* MoP (No. 187), unsupported (0001) film with a thickness of 3.02 nm, made, 19 atomic layers, both faces Mo-terminated, with 5.5 N atoms/nm² adsorbed in an ordered layer on the top face: RPBE on rescaled r2SCAN geometries (remark: this method missed its lab check on elements' work functions) WF (avg. of top and bottom faces) 4.28 eV
* adlayer of atomic Al on Al/Cu-terminated θ-CuAl2(101), 1.41 nm² cell: rev-vdW-DF2 work function at a coverage of 12.8 per nm² 4.34 eV, mean atoms-in-molecules (Bader) net charge per adsorbate at 12.8 per square nanometre 0.18 e, work function at a coverage of 14.9 per nm² 4.21 eV, mean atoms-in-molecules (Bader) net charge per adsorbate at 14.9 per square nanometre 0.15 e
* TiSi2 (No. 70), unsupported (010) film with a thickness of 1.24 nm, made, with a the shortest axis and c the longest, 18 atomic layers, both faces Si-terminated and cut 0.72 Å above the next Ti layer, with 4.9 N atoms/nm² adsorbed in an ordered layer on the top face: PBEsol on rescaled r2SCAN geometries (remark: this method missed its lab check on elements' work functions; partly reconstructed from the ideal cut) WF (avg. of top and bottom faces) 5.08 eV
* Ni (No. 225), unsupported (110) film with a thickness of 0.49 nm, made, 4 atomic layers: PBEsol (remark: this method missed its lab check on elements' work functions) work function 4.56 eV
* H adsorbed on clean Ru(10-10), coverage 4.4 nm⁻², 0.92 nm² cell: RPBE//r2SCAN+rVV10 (remark: its electronic state is in doubt; r2SCAN+rVV10 missed its lab check on level shifts; r2SCAN+rVV10's magnetism here may be an artefact) work function 4.98 eV, work function change upon surface modification 0.41 eV
* Mo3Si (Pm-3n), free-standing 1.12 nm thick (110) film, 13 atomic layers, both faces Si-terminated: RPBE on rescaled r2SCAN geometries (remark: this method missed its lab check on elements' work functions) work function 4.46 eV
* F adsorbed on clean Rh(111), coverage 16.1 nm⁻², 0.75 nm² cell: rev-vdW-DF2//r2SCAN+rVV10 (remark: a rebuilt layer, which a real surface needn't reach; r2SCAN+rVV10 missed its lab check on level shifts; r2SCAN+rVV10's magnetism here may be an artefact) work function 7.39 eV, work function change upon surface modification 1.95 eV
* adsorbed layer of CHC on Al-terminated Ni2Al3(10-11), 1.21 nm² cell: rev-vdW-DF2 (remark: at best metastable in rev-vdW-DF2) work function at a coverage of 7.4 per nm² 3.74 eV, mean atoms-in-molecules (Bader) net charge per adsorbate at 7.4 per square nanometre -1.68 e, work function at a coverage of 8.3 per nm² 3.26 eV, mean atoms-in-molecules (Bader) net charge per adsorbate at 8.3 per square nanometre -1.43 e
* Ru2Si (Pnma), free-standing 0.93 nm diameter [010] nanowire, 21 atoms per repeat, as Ru14Si7: r2SCAN (remark: this method missed its lab check on elements' work functions; magnetic here, unlike the bulk, perhaps spuriously) work function 4.50 eV
* NiSi (No. 62), unsupported (100) film with a thickness of 1.28 nm, made, 20 atomic layers, both faces Si-terminated and cut 0.87 Å above the next Ni layer, with 5.4 N atoms/nm² adsorbed in an ordered layer on the top face: RPBE on rescaled r2SCAN geometries (remark: this method missed its lab check on elements' work functions; partly reconstructed from the ideal cut) WF (avg. of top and bottom faces) 4.92 eV
* adlayer of Cp on Al-terminated D023-ZrAl3(110), 2.45 nm² cell: rev-vdW-DF2 work function at a coverage of 3.7 per nm² 4.00 eV, mean atoms-in-molecules (Bader) net charge per adsorbate at 3.7 per square nanometre -0.76 e, work function at a coverage of 4.1 per nm² 4.07 eV, mean atoms-in-molecules (Bader) net charge per adsorbate at 4.1 per square nanometre -0.75 e, work function at a coverage of 4.5 per nm² 4.15 eV, mean atoms-in-molecules (Bader) net charge per adsorbate at 4.5 per square nanometre -0.74 e
* Ta2N (No. 164), unsupported (0001) film with a thickness of 2.45 nm, made, 15 atomic layers, both faces Ta-terminated and cut 1.26 Å above the next N layer: r2SCAN (remark: this method missed its lab check on elements' work functions) work function 4.93 eV
* TaN (No. 225), freestanding [111]-oriented nanowire, 0.65 nm in diameter,, 24 atoms per repeat, as Ta12N12: r2SCAN (remark: this method missed its lab check on elements' work functions; partly reconstructed from the ideal cut; magnetic here, unlike the bulk, perhaps spuriously; counted from a Fermi level inside its gap) work function 3.42 eV
* TaAs (No. 109), unsupported (001) film with a thickness of 1.17 nm, made, 8 atomic layers, unlike faces with the top one Ta-terminated, with 8.4 O atoms/nm² adsorbed in an ordered layer on the top face: PBEsol on rescaled r2SCAN geometries (remark: this method missed its lab check on elements' work functions) WF (avg. of top and bottom faces) 5.11 eV
* initially bare ZrN(100), after replacing 2.4 N per nm² by 3 Cl each, 0.84 nm² cell: r2SCAN+rVV10 work function 5.32 eV, work function change upon surface modification 3.03 eV
* Al3Ir (No. 194), unsupported (11-20) film with a thickness of 0.21 nm, made, 1 atomic layer: r2SCAN (remark: this method missed its lab check on elements' work functions; partly reconstructed from the ideal cut) work function 4.78 eV
* Au (No. 225), unsupported (111) film with a thickness of 0.71 nm, made, 3 atomic layers, with 6.8 O atoms/nm² adsorbed in an ordered layer on the top face: RPBE on rescaled r2SCAN geometries (remark: this method missed its lab check on elements' work functions; partly reconstructed from the ideal cut) WF (avg. of top and bottom faces) 5.59 eV
* Ti (No. 194), unsupported (0001) film with a thickness of 0.7 nm, made, 3 atomic layers: PBEsol on rescaled r2SCAN geometries (remark: this method missed its lab check on elements' work functions) work function 4.42 eV
* adsorbed Cp layer on the Al-terminated NiAl(100) surface, 1.0 nm² cell: rev-vdW-DF2 (remark: a forced packing, past saturation) work function at a coverage of 5.0 per nm² 3.70 eV, mean atoms-in-molecules (Bader) net charge per adsorbate at 5.0 per square nanometre -1.03 e, work function at a coverage of 6.0 per nm² 3.44 eV, mean atoms-in-molecules (Bader) net charge per adsorbate at 6.0 per square nanometre -0.79 e
* adlayer of cod on Al/Cu-terminated η2-CuAl(001) (axes b < c < a), 1.48 nm² cell, cod: 1,5-cyclooctadiene: rev-vdW-DF2 work function at a coverage of 2.7 per nm² 4.49 eV, mean atoms-in-molecules (Bader) net charge per adsorbate at 2.7 per square nanometre -1.26 e
* CoSi (No. 198), unsupported (100) film with a thickness of 1.75 nm, made, 32 atomic layers, both faces Co/Si-terminated and cut 0.87 Å above the next Co/Si layer, with 5.2 N atoms/nm² adsorbed in an ordered layer on the top face: PBEsol on rescaled r2SCAN geometries (remark: this method missed its lab check on elements' work functions) WF (avg. of top and bottom faces) 4.86 eV
* Ru2Al3 (No. 139), freestanding [100]-oriented nanowire, 0.47 nm in diameter,, 4 atoms per repeat, as Al2Ru2: RPBE on rescaled r2SCAN geometries (remark: this method missed its lab check on elements' work functions) work function 3.71 eV
* Os2Al3 (No. 139), freestanding [100]-oriented nanowire, 1.06 nm in diameter,, 20 atoms per repeat, as Al12Os8: RPBE on rescaled r2SCAN geometries (remark: this method missed its lab check on elements' work functions) work function 4.16 eV
* N adsorbed on clean Mo(211), coverage 8.3 nm⁻², 0.97 nm² cell: RPBE//r2SCAN+rVV10 (remark: a rebuilt layer, which a real surface needn't reach; r2SCAN+rVV10 missed its lab check on level shifts; r2SCAN+rVV10's magnetism here may be an artefact) work function 4.33 eV, work function change upon surface modification 0.40 eV